Simulation summary

Within hybrid DFT (HSE06), orthorhombic V2NbWTe8 [Pmm2, no. 25] (remark: doubtful: the cells may be in different spin or electronic states, so their differences needn't come from the stated change) is found to have a magnetic moment of 0.1 μB per atom. Within hybrid DFT (HSE06), a slab model of the (110) surface of Co2GaAl (thickness ≈ 8 Å, Mn substituted for the outermost Al) is found to have a magnetic moment of 1.0 μB per atom. Within hybrid DFT (HSE06), a (001)-oriented surface of monoclinic Sc2FeC2 [C2/m, no. 12] (10.8 Å thick) is found to have a magnetic moment of 0.4 μB per atom. monoclinic Fe2Pd4Ni5 [C2/m, no. 12] was studied in hybrid DFT (HSE06) (remark: doubtful: the cells may be in different spin or electronic states, so their differences needn't come from the stated change), where its magnetic moment equals 1.1 μB per atom. A (100)-oriented surface of triclinic copper(II) tantalate (CuTa2O6) [P-1, no. 2] (3.6 Å thick) was studied in HSEsol (remark: not the ground state), where its magnetic moment equals 0.1 μB per atom. NpAsS [P4/nmm] was studied in DFT (r2SCAN), where its magnetic moment equals 1.3 μB per atom. A (110)-oriented surface of monoclinic Ag2MnCr2S6 [C2/m, no. 12] (10.1 Å thick) was studied in DFT-PBEsol, where its magnetic moment equals 0.8 μB per atom. monoclinic Ni4Au2Ag3 [C2/m, no. 12] was studied in DFT-PBEsol, where its magnetic moment equals 0.1 μB per atom. Within hybrid DFT (HSE06), monoclinic MnFeAu4Pd3 [Cm, no. 8] is found to have a magnetic moment of 0.9 μB per atom. Within r²SCAN+D3(BJ), monoclinic Hf3V2S10 [C2/m, no. 12] is found to have a magnetic moment of 0.1 μB per atom. Within DFT (r2SCAN), tetragonal VMoF6 [P4/mmm, no. 123] (remark: doubtful: two programs disagree under PBEsol) is found to have a magnetic moment of 0.6 μB per atom. Within HISS, a (100)-oriented surface of tetragonal YFe4As2 [P42/mnm, no. 136] (7.1 Å thick) is found to have a magnetic moment of 1.5 μB per atom. A free-standing 2D crystal of rhombohedral CrSb3S8 [R-3m, no. 166] (2 layers thick) was studied in MS0, where its magnetic moment equals 0.1 μB per atom. Within PBEsol+SOC, a (001) film of NdTeCl (about 8 Å thick) is found to have a magnetic moment of 1.0 μB per atom. A (001) film of Fe5Co6Al (about 12 Å thick ({110} on the underlying cubic axes), with Cu for the outermost Co) was studied in DFT-PBEsol, where its magnetic moment equals 1.6 μB per atom. Within SCAN, MnRuBi4 [P2/m] is found to have a magnetic moment of 0.6 μB per atom. Within DFT-PBEsol, a (11-20)-oriented surface of hexagonal GdGa2 [P6/mmm, no. 191] (6.3 Å thick) is found to have a magnetic moment of 2.4 μB per atom. The (110) surface of Fe5WSi4 [P4/mmm] (3.8 Å film) was studied in DFT-PBEsol (remark: doubtful), where its magnetic moment equals 0.4 μB per atom. tetragonal Mn2FeB2 [P4/mbm, no. 127] was studied in DFT-PBEsol, where its magnetic moment equals 0.9 μB per atom. tetragonal Sc3CoIn2 [P4/mmm, no. 123] was studied in mBEEF, where its magnetic moment equals 0.1 μB per atom. Within hybrid DFT (HSE06), a (11-20)-oriented surface of trigonal KMnSbI6 [P312, no. 149] (7.6 Å thick) is found to have a magnetic moment of 0.6 μB per atom. A (110)-oriented surface of full-Heusler TiMn2Ge [Fm-3m, no. 225] (6.1 Å thick) was studied in DFT (r2SCAN) (remark: doubtful), where its magnetic moment equals 1.0 μB per atom. A (10-10)-oriented surface of rhombohedral CoPt3 [R-3m, no. 166] (7.8 Å thick) was studied in DFT (r2SCAN), where its magnetic moment equals 0.8 μB per atom. rhombohedral RbCrSe2 [R3m, no. 160] was studied in DFT-PBEsol, where its magnetic moment equals 0.8 μB per atom.